When the etch step (*Si)3CF + H(g) → (*Si)2CHF + *Si• (H• breaking the C-Si back bond, from the C side) on F-terminated 4H-SiC(000-1) (one F per surface C atom) (0.98 nm² slab model) is calculated with r2SCAN+rVV10 (remark: on the hexagonally stacked one of this polytype's two terraces), the d(C–H) of the new bond in the product is 1.10 Å.